When the (110) surface of Li3Cl2I (I4/mmm) (13.7 Å film) is calculated with DFT-PBEsol, the mean nearest-neighbour distance is 2.522 Å, the z$_{max}$ − z$_{min}$ of the slab's atomic positions is 11.87 Å and the minimum distance between any two atoms is 2.392 Å.

When the zinc blende BP (110) surface (20.8 Å thick film) is calculated with DFT-PBEsol, the electron affinity is 5.22 eV.

We ran DFT-r2SCAN on Cu4Zr3Pd (Im-3m) (remark: doubtful: it includes the strain energy of another functional's geometry) and found that its mixing enthalpy with respect to Pm-3m CuZr and Pm-3m CuPd is 12.41 meV/atom.

When the L11 PtCu (11-20) surface (8.2 Å thick film) is calculated with DFT-PBE, the E$_{surf}$ is 1.91 J/m2.

When a neutral Zn vacancy in MgZn3O4 (P-43m) (32-atom cell) is calculated with DFT-PBE, the total magnetic moment per cell is 2 μB and the largest local magnetic moment (spin contribution) is 0.243 μB.

We ran rev-vdW-DF2 on a substitutional Br impurity at the S site (site 2 of 4) in rhombohedral Ge1 S4 Sb2 (R3m, no. 160) (substitution level 1/16) and found that its ΔE$_{sub}$ is 0.20 eV.

We ran DFT-PBE on tetragonal N1 Zr2 (P4$_{2}$/mnm, no. 136) and found that its D(E) averaged from about 0.4 eV below to about 0.4 eV above E$_{F}$ is 0.504 states/eV per atom.

When rhombohedral Ge1 Sn1 (R-3m, no. 166) is calculated with PET-OMAD-S (machine-learned potential), the volume is 28.8 Å³ per atom.

When the (100) surface of orthorhombic ZnGeN2 (Pna21) (8.2 Å film) is calculated with DFT-PBEsol, the theoretical bandgap is 1.19 eV. In experiments on bulk ZnGeN2 (orthorhombic, Pna21), the band gap is 3.3 eV (direct).

When the (11-20) surface of BeZn2S2Se (P3m1) (5.6 Å film) is calculated with DFT-PBEsol, the theoretical bandgap is 2.07 eV.

We ran PET-OMat-S (machine-learned potential) on the trigonal As1 In2 N1 (11-20) surface (P3m1, no. 156) (5.8 Å thick film) and found that its E$_{surf}$ is 0.37 J/m2.

When a neutral Li interstitial defect in monoclinic Bi1 Sb3 Se1 Te5 (Cm, no. 8) (periodic cell with 30 atoms) is calculated with r²SCAN+rVV10, the theoretical maximum bandgap in the neighbourhood of the Fermi energy is 0.276 eV and the theoretical energy separation between the highest filled and lowest empty states is 0.000 eV.

When monoclinic As2 In6 N1 P1 Sb2 (Cm, no. 8) is calculated with PET-MAD-S 1.6 (machine-learned potential), the ΔE$_{f}$ is -0.16 eV/atom.

When a neutral Mo-on-S antisite in MoVS2Se2 (P-6m2) (24-atom cell, from the pure elements) is calculated with MACE-MPA-0 (machine-learned potential) (remark: doubtful: it includes the strain energy of another functional's geometry), the energy of formation is 4.54 eV.

We ran DFT (LDA) on a neutral vacant Se site (next to 1 Bi and 2 Sb) in a sheet of Bi1 Sb1 Se2 Te1 (periodic cell with 20 atoms) and found that its ionization energy is 5.06 eV.

When the (001) surface of Ag2Al3 (C2/m) (15.0 Å film) is calculated with RPBE, the work function Φ is 4.03 eV.

We ran PET-MAD-S 1.6 (machine-learned potential) on cubic As4 Sc3 Th1 (Pm-3m, no. 221) and found that its bulk modulus B$_{0}$ is 95 GPa.

When the orthorhombic Ag1 Li2 Sb1 (100) surface (Cmcm, no. 63) (4.0 Å thick film) is calculated with PBE+D3(BJ), the theoretical direct gap E$_{g}$,dir is 0.273 eV.

When As substituting for Ge (site 1 of 2) in Si3Ge2Sn (P3m1) (12.5% As) is calculated with WC (remark: doubtful), the total magnetic moment per cell is 0.002 μB and the largest local magnetic moment (spin contribution) is 0.000 μB.

We ran DFT-PBEsol on In2CS (R3m) and found that its ΔE$_{f}$ is 0.25 eV/atom.

We ran DFT-PBEsol on orthorhombic Co3 La1 Ni2 (Cmmm, no. 65) and found that its theoretical bandgap is 0.00 eV.

We ran DFT (LDA) on the orthorhombic Fe2 Ni3 (001) surface (Immm, no. 71) (6.3 Å thick film) and found that its magnetization M is 1.52 μ_B/atom.

We ran PET-MAD-S 1.6 (machine-learned potential) on rhombohedral Al1 In1 N1 Sb1 (R3m, no. 160) and found that its bulk modulus B$_{0}$ is 69 GPa.

When monoclinic Hf2 S1 Se5 Zr1 (Cm, no. 8) is calculated with rev-vdW-DF2, the ΔE$_{f}$ is -1.43 eV/atom.